Within DD-RSH-CAM, silver substituting for zinc in ZnInGaO₄ (space group R3m, rhombohedral) (remark: less sure for a partly filled d or f shell; the host's gap may be too wide; this method missed its lab check) is found to have a transition level ε(1+/0) measured from the VBM of 1.71 eV, a transition level ε(1+/0) measured down from the CBM of 2.76 eV, a transition level ε(0/1−) measured from the VBM of 3.02 eV and a transition level ε(0/1−) measured down from the CBM of 1.44 eV.